## monoclinic hafnia, Ru-for-Hf substitution (Ru_Hf), net spin moment: 1 μB for charge -1, 0 μB for charge -2
DFT-r2SCAN results
mass-weighted atomic displacement between the relaxed -1 and -2 charge states: 2.29 amu^½ Å
maximum ionic displacement between the -1 and -2 charge states: 0.16 Å

## silicon, defect pair of substitutional Au and substitutional Te (Au_Si–Te_Si), net spin moment: 1 μB for charge 0, 0 μB for charge -1
HISS results
mass-weighted atomic displacement between the relaxed 0 and -1 charge states: 2.29 amu^½ Å
maximum ionic displacement between the 0 and -1 charge states: 0.11 Å